First-principles data

1. Cd2Hg2Se3Te (P3m1), arsenic incorporated on the selenium sublattice (next to 1 Cd and 3 Hg), substituted fraction x = 1/12: PET-OMat-S (machine-learned potential) substitution energy E_sub 1.07 eV
2. YCuSi (P4/nmm), Pb substituting for Si, 1 in 8: r2SCAN substitution energy E_sub 0.86 eV
3. LaCO (C2/m), phosphorus incorporated on the carbon sublattice, substituted fraction x = 1/8: r2SCAN substitution energy E_sub 1.32 eV
4. Ti4Rh3Co (P4/mmm), Zr substituting for Ti (13-fold site), 1 in 16: MACE-MPA-0 (machine-learned potential) substitution energy E_sub 0.34 eV
5. In6P2As3Sb (P3m1), tin incorporated on the phosphorus sublattice (site 1 of 2), substituted fraction x = 1/6: HSE06 (remark: doubtful: it includes the strain energy of another functional's geometry) substitution energy E_sub 0.66 eV
6. Sc2AlSi2 (C2/m), antimony incorporated on the silicon sublattice, substituted fraction x = 1/12: HSE06 substitution energy E_sub 0.68 eV
7. Cd2Zn5S7 (R3m), iodine incorporated on the sulfur sublattice (site 5 of 7), substituted fraction x = 1/21: r2SCAN substitution energy E_sub 2.61 eV
8. cubic barium stannate, hafnium incorporated on the tin sublattice, substituted fraction x = 1/8: r2SCAN (remark: doubtful) substitution energy E_sub -6.22 eV
9. La2ZnN2 (I4/mmm), aluminum incorporated on the zinc sublattice, substituted fraction x = 1/5: LDA (remark: doubtful: it includes the strain energy of another functional's geometry) substitution energy E_sub -0.80 eV
10. fluorite-type PtSn2, chromium incorporated on the platinum sublattice, substituted fraction x = 1/8: HSE06 substitution energy E_sub 1.94 eV
11. α-tin monosulfide, calcium incorporated on the tin sublattice, substituted fraction x = 1/16: r2SCAN+rVV10 substitution energy E_sub -3.28 eV
12. Y2Pd4GaSn3 (C222), Pt substituting for Pd (site 2 of 3), 1 in 12: MS-B86bl (remark: doubtful: it includes the strain energy of another functional's geometry) substitution energy E_sub -0.04 eV
13. Ti4Nb4Si5Ge3 (Pm), Pb substituting for Si (site 3 of 5), 1 in 10: HSE06 (remark: doubtful: it includes the strain energy of another functional's geometry) substitution energy E_sub 2.38 eV
14. Y3SbO7 (Cmcm), tin incorporated on the antimony sublattice, substituted fraction x = 1/4: r2SCAN+rVV10 substitution energy E_sub 1.61 eV
15. CaRh2Si2 (I4/mmm), germanium incorporated on the silicon sublattice, substituted fraction x = 1/10: PBEsol substitution energy E_sub 0.46 eV
16. WMo3Se6Te2 (Cm), phosphorus incorporated on the selenium sublattice (site 6 of 6), substituted fraction x = 1/12: HSE06+D3(BJ) (remark: doubtful: it includes the strain energy of another functional's geometry) substitution energy E_sub 1.37 eV
17. Y4ZrSi3 (P-31m), niobium incorporated on the zirconium sublattice, substituted fraction x = 1/4: LDA (remark: doubtful: it includes the strain energy of another functional's geometry) substitution energy E_sub 0.45 eV
18. Ta2CrB2 (P4/mbm), Ti substituting for Cr, 1 in 6: rMS-RPBEl (remark: doubtful: it includes the strain energy of another functional's geometry) substitution energy E_sub 0.22 eV
19. In2Ga2Al3Sb7 (P1), arsenic incorporated on the antimony sublattice (site 3 of 7), substituted fraction x = 1/14: PET-OMAD-S (machine-learned potential) substitution energy E_sub -0.27 eV
20. Fe9CoPt2 (P4/mmm), ruthenium incorporated on the iron sublattice (site 1 of 4), substituted fraction x = 1/18: PBEsol substitution energy E_sub 0.89 eV
21. ordered CaGa0.5Al0.5 (Cmcm), indium incorporated on the aluminum sublattice, substituted fraction x = 1/8: r2SCAN substitution energy E_sub -0.27 eV
22. AsTe2 (C2/m), chlorine incorporated on the tellurium sublattice (3-fold site), substituted fraction x = 1/24: r2SCAN (remark: doubtful: the cell's symmetry or starting geometry may have kept it from a lower structure) substitution energy E_sub -1.16 eV
23. HgZn3Se3Te (P3m1), sulfur incorporated on the tellurium sublattice, substituted fraction x = 1/4: LDA (remark: doubtful: it includes the strain energy of another functional's geometry) substitution energy E_sub -0.94 eV
24. Rh2Al5 (P63/mmc), Zn substituting for Rh (12-fold site), 1 in 8: PBEsol substitution energy E_sub 3.32 eV